First-principles data

N2H4 on the unpassivated, Ti-terminated (111) surface of TiN, undissociated, 1.08 molecules/nm² | RPBE (remark: the slab's magnetism is unchecked; at best metastable, as a reacted form is lower in r2SCAN+rVV10) | shortest adsorbate–surface N–Ti distance: 2.32 angstrom